Crystal	Space group	Method	Result
FrRb₃Na₂Bi₂	P3m1	r2SCAN+rVV10	electron eff. mass (ab plane) 0.096 m_0; conduction-band effective mass along c 0.14 m_0
CsVO₃	Pbcm	r2SCAN	conduction-band effective mass along c 2.8 m_0; electron m* (∥ b) 23 m_0
C₈H₉FN₆O	P-1	r2SCAN+rVV10	me* at 19° from b 1.8 m_0; electron effective mass at 12° from [111] 4.7 m_0; me* (9° from [100]) 26 m_0
Cs2Pb2Ti2O7	P-3m1	r2SCAN	electron eff. mass (ab plane) 0.74 m_0; conduction-band effective mass along c 1.1 m_0
Cs₂RbTlBi₂	Ibam	r2SCAN+rVV10	conduction-band effective mass along c 0.11 m_0; me*[100] 0.11 m_0; electron m* (∥ b) 0.17 m_0
K3Se2S	P-62m	r2SCAN+rVV10	electron eff. mass (ab plane) 2.8 m_0; conduction-band effective mass along c 0.14 m_0
Bi₄SnS₇	Cm	r2SCAN+rVV10	electron m* (∥ b) 0.21 m_0; me* (2° from [100]) 0.28 m_0; electron effective mass along a direction 2° from the reciprocal axis c* 1.1 m_0
RbGa(SeO3)(SeO4)	R-3m	r2SCAN	electron eff. mass (ab plane) 0.38 m_0; conduction-band effective mass along c 5.0 m_0
ordered Rb₁.₅Li₀.₅PuSe₃	C2/m	r2SCAN+rVV10	me*[100] 4.2 m_0; electron m* (∥ b) 4.9 m_0
TlCoUSe₃	Cmcm	r2SCAN+rVV10	conduction-band effective mass along c 2.9 m_0; electron m* (∥ b) 3.3 m_0; me*[100] 3.3 m_0
Ba₄CuRe₂O₁₂	C2/m	r2SCAN	electron m* (∥ b) 3.5 m_0
MoSb₄O₁₂	I4/mmm	r2SCAN+U	electron eff. mass (ab plane) 0.51 m_0; conduction-band effective mass along c 0.43 m_0
BaCrO₃	C222₁	r2SCAN+U	me*[100] 14 m_0
SiH2	P21/m	r2SCAN+rVV10	me* (10° from [100]) 0.73 m_0; electron m* (∥ b) 1.8 m_0; electron effective mass along a direction 10° from the reciprocal axis c* 2.9 m_0
Fr2NiCl4	I4/mmm	r2SCAN+U+rVV10	electron eff. mass (ab plane) 2.3 m_0
BiMgSe₂I	C2/m	r2SCAN+rVV10	electron m* (∥ b) 0.17 m_0; electron effective mass along a direction 9° from the reciprocal axis c* 0.61 m_0; me* (9° from [100]) 1.7 m_0